[r2SCAN+rVV10 on r2SCAN geometries] La atom inserted into amorphous Si2N2O, q = +3, E_F = E_g/2 above the VBM, average of the lowest-energy sites of all cells (remark: not checked against measurements; a learned potential made the glass; the guest binds to a flaw of the glass in some cells): dissolution energy relative to bulk La = -0.68 eV, solution energy relative to an isolated La atom = -4.89 eV
[ωB97M-V/SMD//B3LYP-D4] In–P hydrolysis (cluster: In(OH)2(H2O)-PH2, model for: InP, reagent and solvent: water), hydrolysis in pure water, 3 additional explicit water molecules (remark: this method missed its lab check; rough, as its top isn't a saddle; the metal has fewer neighbors than in many solids, so may react far more easily than its film; the metal may hold too few waters; ωB97M-V's barriers on metals are below measured ones): largest free energy barrier at 25 °C measured from the reactants or any preceding minimum = 98.6 kJ mol⁻¹, base-10 logarithm of the per-bond Eyring rate (s⁻¹) in neat water at 25 °C = -4.5